Simulation summary

PBE gives MgIn2S4 [Imma] an enthalpy of formation of -0.74 eV/atom.
PBE predicts that orthorhombic LuCoC₂ [Amm2, no. 38] has a crystallographic density Dx of 9.33 g cm⁻³, a decomposition energy (negative if stable) of -69 meV atom⁻¹, a cohesive energy of 6.55 eV/atom and a DOS at EF of 0.42 per eV per atom.
r2SCAN predicts that orthorhombic LiPbF₃ [Cmcm, no. 63] has a calculated minimum direct energy gap of 5.22 eV.
r2SCAN gives trigonal Tl₂Co₃O₃(SO₄)₂ [P321, no. 150] a magnetization M of 0.00 μB per atom.
r2SCAN+U predicts that CdFeF6 [P-1] has a crystallographic density Dx of 4.35 g cm⁻³ and a decomposition energy (negative if stable) of 14 meV atom⁻¹.
r2SCAN+rVV10 fit to orders, mean field gives hexagonal Ni₂SeBr₂ [P6₃/mmc, no. 194] (transition: Néel) a Néel temperature in the mean-field approximation from a fit to the energies of magnetic configurations of 935 K.
r2SCAN gives rhombohedral RbFe₃Ni₂As₂ [R3̄m, no. 166] a magnetization M of 1.18 μB per atom.
r2SCAN+U gives triclinic Na₅Co₇F₂₄ [P1̄, no. 2] a magnetization M of 0.17 μB per atom.
r2SCAN gives Ba3FeS5 [I4/mcm] a magnetization M of 0.44 μB per atom.
HSEsol gives tetragonal ordered Mg₀.₅Zn₀.₅Te [I4̄2d, no. 122] an enthalpy of formation of -0.79 eV/atom.
r2SCAN+rVV10 predicts that tetragonal Na₂RaSb₂ [I4/mmm, no. 139] has a crystallographic density Dx of 5.12 g cm⁻³, a decomposition energy (negative if stable) of 11 meV atom⁻¹ and a cohesive energy of 2.68 eV/atom.
r2SCAN gives Ta3NbC4 [Pm-3m] a bulk modulus K of 334 GPa.